Simulation summary

| crystal | space group | case | functional | remark | result |
|---|---|---|---|---|---|
| pristine W(110) | - | surface W atom (bonded to 10 W, and to Cl of the adsorbate; level with the adsorbate-free surface's top heavy atom; one of 6 alike) beside intact adsorbed MoCl5, adsorption density 0.88 nm⁻² | r2SCAN on r2SCAN+rVV10 geometries | may be in another magnetic state; at best metastable, as a reacted form is lower | ground-state Bader charge of W 0.10 e; W Bader charge (core-hole state, incl. hole charge) -0.47 e; range (max − min) of W 4f7/2 shifts over like atoms in the initial-state approximation 0.23 eV |
| 2H-WS$_{2}$ | No. 194 | vacancy-carbon pair (V$_\text{S}$–C$_\text{S}$), 2H stacking, cell parameters taken from experiment, defect charge 0 | r²SCAN | - | 3-atom average of the W net atomic charge (Bader) at 1.9 Å from the defect center 1.41 e; 6-atom average of the S net atomic charge (Bader) at 3.3 Å from the defect center -0.71 e; 6-atom average of the S net atomic charge (Bader) at 3.7 Å from the defect center -0.68 e |
| 2H-WSe$_{2}$ | - | vacancy-oxygen pair (V$_\text{W}$–O$_\text{Se}$), 2H polytype, at the measured lattice, charge -2, atom: W with 1 O at 1.95 Å and 5 Se at 2.49 to 2.57 Å, 2.0 Å from the defect | r²SCAN | the ground state's spin is unsure | ground-state Bader charge of W 1.47 e |